DFT results

crystal	symmetry	observed	functional	result
orthorhombic lithium indium disulfide	-	band gap 3.57 eV (orthorhombic, direct)	HSE06 hybrid DFT	theoretical smallest valence-to-conduction band separation at the same k-point 3.32 eV
Zn2Sn3O8 (zinc tin oxide)	C2/m	-	r2SCAN meta-GGA	lattice thermal conductivity along the a axis at room temperature from the Boltzmann transport equation with r2SCAN 11.93 W/mK; r2SCAN lattice thermal conductivity κL in the b direction at room temperature from the phonon Boltzmann equation 21.58 W/mK; κL along c at room temperature (r2SCAN-BTE) 24.00 W/mK; cutoff MFP giving half of the total lattice thermal conductivity at room temperature by the BTE with the r2SCAN meta-GGA 163.1 nm; direction-averaged phonon thermal conductivity of the isotopically pure crystal at room temperature from the Boltzmann transport equation with r2SCAN 19.14 W/mK; four-phonon (4ph) share of scattering among the phonons responsible for heat transport at room temperature from the Peierls–Boltzmann equation in r2SCAN 5.2 %